Calculated properties

With r²SCAN, we obtain for V substituting for Si in ZrNi2Si2 (I4/mmm) (1 in 10) a substitution energy E_sub of 2.9 eV.

With r2SCAN+rVV10, we obtain for a Cd(Li) center in lithium cuprate (C2/m) (1 in 12) a substitution energy E_sub of 3.2 eV.

Calculations on a Fe(W) center (next to 2 Ge and 8 Si) in ordered W0.5Mo0.5Ge0.5Si1.5 (P4/mmm) (1 in 8) with PBEsol yield a substitution energy E_sub of 1.0 eV.

With HSE06, we obtain for a Br(Se) center in ZrAg3KSe4 (P-43m) (1 in 16) (remark: doubtful: it includes the strain energy of another functional's geometry) a substitution energy E_sub of 1.4 eV.

Calculations on a Bi(Se) center (site 3 of 3) in MoSSe (P3m1) (1 in 12) with MS0 (remark: doubtful: it includes the strain energy of another functional's geometry) yield a substitution energy E_sub of 2.2 eV.

With vdW-DF2, we obtain for a Pb(In) center in HfInAgS4 (Imma) (1 in 4) a substitution energy E_sub of 0.6 eV.

With HSE06, we obtain for a Hf(Zr) center in L12 Rh3Zr (1 in 8) a substitution energy E_sub of -0.2 eV.

With PET-MAD-S 1.6 (machine-learned potential), we obtain for a Pb(Pd) center (site 3 of 4) in BiPd2O4 (P-1) (1 in 8) a substitution energy E_sub of -0.4 eV.

Calculations on a Sb(S) center (next to 3 Cd and 1 Mg) in ordered Mg0.5Cd0.5S0.5Se0.5 (P3m1) (1 in 8) with r²SCAN yield a substitution energy E_sub of 3.1 eV.

With rev-vdW-DF2, we obtain for a Hf(Sn) center in stannite-type copper zinc tin sulfide (1 in 4) (remark: doubtful: it includes the strain energy of another functional's geometry) a substitution energy E_sub of -3.0 eV.

With PBEsol, we obtain for an As(Bi) center in GaBiO3 (Pcca) (1 in 8) a substitution energy E_sub of 0.5 eV.

With mBEEF, we obtain for a Te(Se) center (site 1 of 4) in ordered Sn0.75Ge0.25Se (Pm) (1 in 16) (remark: doubtful: it includes the strain energy of another functional's geometry) a substitution energy E_sub of 0.3 eV.

With PBEsol, we obtain for a Bi(Nb) center in ilmenite LN (1 in 8) a substitution energy E_sub of 7.3 eV.

Calculations on a Nb(Np) center in neptunium monophosphide (Fm-3m) (1 in 16) with PBEsol yield a substitution energy E_sub of -0.5 eV.

With r²SCAN, we obtain for a Pd(Pt) center in PtBaSi3 (I4mm) (1 in 5) a substitution energy E_sub of 0.7 eV.

With r2SCAN-L, we obtain for a Ga(Al) center (next to 6 Al and 6 Cu) in Al2Cu2Ni (R3m) (1 in 14) (remark: doubtful: it includes the strain energy of another functional's geometry) a substitution energy E_sub of 0.3 eV.

With r2SCAN+SOC, we obtain for a Cu(Mg) center in Pt9YMg2 (P4/mmm) (1 in 4) a substitution energy E_sub of 2.1 eV.

With WC, we obtain for an Al(Ge) center in Ga4Cu3Sr2Ge (P-4m2) (1 in 4) (remark: doubtful: it includes the strain energy of another functional's geometry) a substitution energy E_sub of -0.1 eV.

Calculations on Cl substituting for S (site 1 of 3) in LiBa2AlS4 (P21/m) (1 in 16) with HSE06 (remark: doubtful: it includes the strain energy of another functional's geometry) yield a substitution energy E_sub of 1.2 eV.

Calculations on Sb substituting for Te in Cd2HgSe2Te (P3m1) (1 in 4) with rSCAN (remark: doubtful: it includes the strain energy of another functional's geometry) yield a substitution energy E_sub of 1.0 eV.

Calculations on a Cu(Zn) center in ZnBeS2 (I-42d) (1 in 8) with MACE-MPA-0 (machine-learned potential) yield a substitution energy E_sub of 1.2 eV.

With PBEsol, we obtain for a Ta(Nb) center (14-fold site) in MoNb5Ti2 (I4/mmm) (1 in 20) a substitution energy E_sub of 0.0 eV.

With revTPSS, we obtain for a Hg(Ag) center in AgKF6 (R-3m) (1 in 4) (remark: doubtful: it includes the strain energy of another functional's geometry) a substitution energy E_sub of 0.9 eV.

With HSE06, we obtain for a Pb(Ga) center in GaNi4Zr (F-43m) (1 in 4) a substitution energy E_sub of 1.2 eV.

Calculations on a Bi(Pb) center in PbRa2TeO6 (Fm-3m) (1 in 4) with mBEEF (remark: doubtful) yield a substitution energy E_sub of 1.2 eV.

Calculations on a Si(Al) center (site 2 of 3) in Al4Cu3PtLa2 (P-4m2) (1 in 16) with PBEsol yield a substitution energy E_sub of -0.4 eV.

With AM05, we obtain for In substituting for Ru in CsCl-type RuSi (Pm-3m) (1 in 16) (remark: doubtful: it includes the strain energy of another functional's geometry) a substitution energy E_sub of 5.1 eV.

Calculations on Zn substituting for Al in MnFe2Al (I4/mmm) (1 in 8) with SevenNet-0 (machine-learned potential) yield a substitution energy E_sub of 1.1 eV.

Calculations on Ta substituting for W in WZn6 (Fm-3m) (1 in 4) with r²SCAN yield a substitution energy E_sub of 0.2 eV.

Calculations on a Ni(Ru) center in ruthenium dinitride (Pnnm) (1 in 8) with HSE06 yield a substitution energy E_sub of 0.1 eV.

With PBEsol, we obtain for a W(V) center in MoV2B6 (P6/mmm) (1 in 6) a substitution energy E_sub of 1.9 eV.

Calculations on a Hf(La) center (8-fold site) in CuLa4O7 (C2/m) (1 in 12) with PET-MAD-S 1.6 (machine-learned potential) yield a substitution energy E_sub of 0.0 eV.